YRh3Si2 [Imma], r2SCAN structure, axes c < a < b by r2SCAN with spin–orbit coupling + Boltzmann transport with a constant relaxation time (remark: the same calculation in r2SCAN missed its lab check on Hall coefficients for a constant mean free path; a component's sign depends on the scattering that is assumed; so anisotropic that a polycrystal's value can lie far from the mean) => low-field ordinary Hall constant at 295 K for a field applied along the a direction (positive if hole-like) 12.1 ×10⁻¹⁰ m³/C, ordinary Hall coefficient R_0 at 295 K in a weak field parallel to b (negative for electron-like carriers) 26.6 ×10⁻¹⁰ m³/C, 295 K low-field ordinary Hall coefficient (B along c, electrons negative, holes positive) 32.7 ×10⁻¹⁰ m³/C, direction-averaged ordinary low-field Hall coefficient R_H at 295 K (negative for electrons) 23.8 ×10⁻¹⁰ m³/C
Hf₂GaSb₃ [P4̄m2, No. 115], r²SCAN geometry by r2SCAN + Boltzmann transport with a constant relaxation time (remark: this method missed its lab check on Hall coefficients for a constant mean free path; the mean Hall coefficient's sign depends on the scattering that is assumed; so anisotropic that a polycrystal's value can lie far from the mean) => low-field ordinary Hall constant at 295 K for a field applied along the a direction (positive if hole-like) -4.48 ×10⁻¹⁰ m³/C, 295 K low-field ordinary Hall coefficient (B along c, electrons negative, holes positive) -0.682 ×10⁻¹⁰ m³/C, direction-averaged ordinary low-field Hall coefficient R_H at 295 K (negative for electrons) -3.21 ×10⁻¹⁰ m³/C
Pd₇Se₂ [P2₁/c, No. 14], relaxed using the r2SCAN functional, b the shortest axis and c the longest by r2SCAN with spin–orbit coupling + Boltzmann transport with a constant relaxation time (remark: the same calculation in r2SCAN missed its lab check on Hall coefficients for a constant mean free path; the mean Hall coefficient's sign depends on the scattering that is assumed) => direction-averaged ordinary low-field Hall coefficient R_H at 295 K (negative for electrons) 1.49 ×10⁻¹⁰ m³/C
CaPdPb [P-62m], r2SCAN structure by r2SCAN + Boltzmann transport with a constant mean free path (remark: this method missed its lab check) => low-field ordinary Hall constant at 295 K for a field applied along the a direction (positive if hole-like) 2.58 ×10⁻¹⁰ m³/C, 295 K low-field ordinary Hall coefficient (B along c, electrons negative, holes positive) 8.63 ×10⁻¹⁰ m³/C, direction-averaged ordinary low-field Hall coefficient R_H at 295 K (negative for electrons) 4.60 ×10⁻¹⁰ m³/C
Ba₂Mg₃Si₄ [C2/m, No. 12], relaxed using the r2SCAN functional, b the shortest axis and c the longest by HSE06 + Boltzmann transport with a constant relaxation time (remark: the same calculation in r2SCAN missed its lab check on Hall coefficients for a constant mean free path; a component's sign depends on the scattering that is assumed) => direction-averaged ordinary low-field Hall coefficient R_H at 295 K (negative for electrons) 52.7 ×10⁻¹⁰ m³/C
Li2Ca [Fd-3m], r2SCAN structure by HSE06 + Boltzmann transport with a constant relaxation time (remark: the same calculation in r2SCAN missed its lab check on Hall coefficients for a constant mean free path) => ordinary R_H at 295 K (low-field limit, negative if electron-like) -1.71 ×10⁻¹⁰ m³/C
YCBr [C2/m, No. 12], relaxed using the r2SCAN functional, b the shortest axis and c the longest by PBEsol + Boltzmann transport with a constant mean free path (remark: the same calculation in r2SCAN missed its lab check; without dispersion, so weakly bound layers or chains may lie too far apart; so anisotropic that a polycrystal's value can lie far from the mean; numerically unsure, as it hardly conducts in one direction) => direction-averaged ordinary low-field Hall coefficient R_H at 295 K (negative for electrons) 3.42 ×10⁻¹⁰ m³/C
LiSr₂Ge₃ [Fmmm, No. 69], r²SCAN geometry, a < b < c setting by r2SCAN with spin–orbit coupling + Boltzmann transport with a constant relaxation time (remark: the same calculation in r2SCAN missed its lab check on Hall coefficients for a constant mean free path; the mean Hall coefficient's sign depends on the scattering that is assumed; so anisotropic that a polycrystal's value can lie far from the mean) => low-field ordinary Hall constant at 295 K for a field applied along the a direction (positive if hole-like) -3.87 ×10⁻¹⁰ m³/C, ordinary Hall coefficient R_0 at 295 K in a weak field parallel to b (negative for electron-like carriers) -18.8 ×10⁻¹⁰ m³/C, 295 K low-field ordinary Hall coefficient (B along c, electrons negative, holes positive) 62.0 ×10⁻¹⁰ m³/C, direction-averaged ordinary low-field Hall coefficient R_H at 295 K (negative for electrons) 13.1 ×10⁻¹⁰ m³/C